DFT (PBEsol) predicts that the (11-20) surface of NbAu2Ag (space group R3m) (4.4 Å film) has a calculated energy gap of 0.00 eV.
hybrid DFT (HSE06) predicts that a (110) film of TiPd2Sn (t ≈ 9 Å, outermost Pd atoms replaced with Pt) has a calculated energy gap of 0.00 eV.